We ran r²SCAN on Y3HfZn10 in Immm and found that its B0 is 86 GPa.
We ran r2SCAN+U on Ge2MoO6 in C2/c and found that its rigidity modulus is 50 GPa and its Young's modulus of elasticity is 125 GPa.
When TaNiPd2 intermetallic in I4/mmm is calculated with r²SCAN, the rigidity modulus is 97 GPa and the Young's modulus of elasticity is 256 GPa.
We ran HSE06 on pyrite-type PtSb2 in Pa-3 and found that its calculated minimum vertical gap between the valence and conduction bands is 0.32 eV and its calculated SOC-corrected band gap is 0.12 eV. Experimentally, it has a smallest direct gap of 0.4 eV and a band gap of 0.1 eV.